r2SCAN meta-GGA run on rhombohedral InAlSb2 (space group #160), -0.75% (0001) biaxial strain finished: lattice parameter along the a axis = 4.468 Å, c = 22.16 Å, density ρ = 5.012 g cm⁻³, mean NN distance = 2.708 Å, shortest Sb–neighbor distance in the first coordination shell = 2.668 Å, longest Sb bond length in the first coordination shell = 2.833 Å
r2SCAN+SOC run on Ba2PtAl2 (space group R-3m) finished: V/N = 33.0 A^3/atom